Computed values

gaseous SeMe(SH) (name: methyl(sulfanyl)selenium) was studied in ωB97X-D3(BJ), where its Se partial atomic charge (Hirshfeld) equals 0.02 e, its Hirshfeld (stockholder) charge of the coordinated methyl group equals 0.01 e and its hydrosulphide ligand charge (Hirshfeld) equals -0.03 e.

gaseous SeH⁺ (triplet, cation of: selenium monohydride) was studied in ωB97X-D3(BJ), where its Se partial atomic charge (Hirshfeld) equals 0.85 e, its H partial atomic charge (Hirshfeld) equals 0.15 e, its integrated spin density on the Se atom (Hirshfeld partitioning) equals 1.96 and its integrated spin density on the H atom (Hirshfeld partitioning) equals 0.04.

gaseous SeEt2⁺ (doublet, cation of: diethylselenium) was studied in ωB97X-D3(BJ), where its Se partial atomic charge (Hirshfeld) equals 0.52 e, its Hirshfeld charge per ethyl ligand equals 0.24 e, its integrated spin density on the Se atom (Hirshfeld partitioning) equals 0.85 and its Hirshfeld spin population on each ethyl ligand equals 0.07.

Within ωB97X-D3(BJ), gaseous SeCl(OMe)⁺ (doublet, cation of: chloro(methoxo)selenium) is found to have a Se partial atomic charge (Hirshfeld) of 0.67 e, a Cl partial atomic charge (Hirshfeld) of 0.14 e, a Hirshfeld charge on the methoxy ligand of 0.18 e, an integrated spin density on the Se atom (Hirshfeld partitioning) of 0.63, an integrated spin density on the Cl atom (Hirshfeld partitioning) of 0.13 and a Hirshfeld spin pop. on OMe of 0.24.

Within ωB97X-D3(BJ), gaseous SeH(tBu)⁻ (doublet, in loosely held pieces, anion of: (tert-butyl)hydridoselenium) (remark: the ion is at best metastable) is found to have a Se partial atomic charge (Hirshfeld) of -0.78 e and an integrated spin density on the Se atom (Hirshfeld partitioning) of 0.01.

Within ωB97X-D3(BJ), gaseous SeCl(SH)⁺ (doublet, cation of: chloro(sulfanyl)selenium) is found to have a Se partial atomic charge (Hirshfeld) of 0.50 e, a Cl partial atomic charge (Hirshfeld) of 0.14 e, a hydrosulphide ligand charge (Hirshfeld) of 0.36 e, an integrated spin density on the Se atom (Hirshfeld partitioning) of 0.56, an integrated spin density on the Cl atom (Hirshfeld partitioning) of 0.10 and a Hirshfeld spin population on the sulfanyl ligand of 0.34.

Within ωB97X-D3(BJ), gaseous SeH(NMe2) (name: (dimethylamido)hydridoselenium) is found to have a Se partial atomic charge (Hirshfeld) of 0.05 e, a Hirshfeld charge q of the H atom bonded only to the central Se of 0.02 e and a partial charge of the N(CH₃)₂ ligand by Hirshfeld partitioning of -0.08 e.

Within ωB97X-D3(BJ), gaseous Se(SH)⁻ (singlet, anion of: (sulfanyl)selenium) is found to have a Se partial atomic charge (Hirshfeld) of -0.70 e and a hydrosulphide ligand charge (Hirshfeld) of -0.30 e.